Simulation summary

Calculations on the Al–Cu complex (AlZn–CuZn) in zincite (zinc monoxide) (charge +1, spin 1/2, about Cs symmetry, nucleus: Cu with 4 O at 1.92 to 2.18 Å, part of the defect and with the most spin) with HSE (remark: transition-metal guests' couplings missed their lab check; much of the isotropic part may be the PAW potential's error; the orbital term is left out, and may be large) yield a ⁶³Cu HFC principal component of least magnitude of 38.3 MHz, an intermediate-magnitude principal value of the ⁶³Cu hyperfine tensor of 50.5 MHz, a largest-magnitude principal value of the ⁶³Cu hyperfine tensor of -820 MHz and a core spin-polarization contribution to A_iso(⁶³Cu) of -242 MHz.
With harmonic transition-state theory on r2SCAN+rVV10//rev-vdW-DF2, we obtain for RuO3(ads) → RuO2(ads) + O(ads) on Ru(0001) at a Si precoverage of 15.7 nm⁻² (1.02 nm² surface supercell) (remark: the same calculation in rev-vdW-DF2 missed its lab check on clean surfaces' barriers; the barrier may be far too high, as the path may not begin at the reactant's lowest pose; the layer is metastable; only an estimate, as no saddle converged) a log10 of the reverse reaction rate per site in s⁻¹ at unit coverages and 300 °C of -1.9.
With r²SCAN, we obtain for an O atom (bonded to 3 In and 1 Zn; 3.01 Å from the defect) at interstitial H (charge +1; as a hydroxyl; nearest metals Ga at 2.4 Å, Zn at 2.4 Å, Zn at 2.6 Å, In at 2.6 Å and In at 2.7 Å) in amorphous phase of In-Ga-Zn-O with 3:2:1 cation stoichiometry (remark: such values missed their lab check; a learned potential made the glass) a ¹⁷O quadrupolar coupling constant C_Q of -1.92 MHz and a quadrupole asymmetry parameter η of 0.18.
Calculations on a surface Si atom (bonded to 3 N, and to C of the adsorbate; 0.4 Å above the adsorbate-free surface's top heavy atom) beside intact adsorbed GaMe3 on beta-Si3N4 (10-10) (clean surface) (0.76 nm⁻² coverage) with HSE06 ΔSCF on r2SCAN+rVV10 geometries (remark: its lab check passed, but had no case like this; partly dissociated, with a bond stretched by over 18%; at best metastable, as a reacted form is lower) yield a binding energy E_b of the silicon 2p3/2 level with respect to the vacuum level of the surface without adsorbates (calibrated to one measured line) of 107.60 eV and a Si 2p3/2 chemical shift referenced to the substrate's own Si 2p3/2 line of 0.16 eV.